Simulation summary

formula & space group & theory & theoretical E$_{gap}$ [eV] \\
\hline
Sc$_{9}$MgHf$_{2}$ & P4/mmm, tetragonal & r²SCAN & 0.00 \\